Computed values

formula; symmetry; theory; result
RbZnI3; Cmc21; r2SCAN+rVV10; "G-modulus 6 GPa; Young modulus 14 GPa"
Pr₃Bi₂Te; C2/c; r2SCAN+rVV10; atomic volume 34 Å³/atom